Computed values

tetragonal CuZrSi2 (P4/nmm, no. 129), substitutional Ge impurity at the Si site (4-fold site), (001) biaxial strain ε_∥ = -1% (ordered-cell indexing), 1 of 16 sublattice sites
functional: DFT (PBEsol)
density of states within about 0.4 eV of the Fermi energy: 0.343 states/eV per atom

tetragonal CoFeNb8Si2 (P422, no. 89)
functional: DFT (PBE)
density of states within about 0.4 eV of the Fermi energy: 0.988 states/eV per atom
formation energy referenced to the P4/mcc phases of Nb4FeSi and Nb4CoSi: -1.394 meV per atom

ZrTiN2 (P-6m2)
functional: TPSS
density of states within about 0.4 eV of the Fermi energy: 0.310 states/eV per atom

orthorhombic Mo3B (Cmcm, no. 63), substitutional N impurity at the B site, substituted fraction x = 1/6
functional: DFT (PBE)
density of states within about 0.4 eV of the Fermi energy: 0.671 states/eV per atom

tetragonal Pd2LaSb2 (P4/nmm, no. 129), substitutional Pb impurity at the Sb site (5-fold site), 12.5% Pb-doped
functional: DFT (PBEsol)
density of states within about 0.4 eV of the Fermi energy: 0.416 states/eV per atom

tetragonal Nb4N3
functional: DFT (PBEsol)
density of states within about 0.4 eV of the Fermi energy: 0.393 states/eV per atom

trigonal TiScN2 (P3m1, no. 156), substitutional S impurity at the N site (site 1 of 6), 16.7% S-doped
functional: revPBE
density of states within about 0.4 eV of the Fermi energy: 0.321 states/eV per atom

Li2Mg4PtNi (R-3m)
functional: DFT-LDA
density of states within about 0.4 eV of the Fermi energy: 0.405 states/eV per atom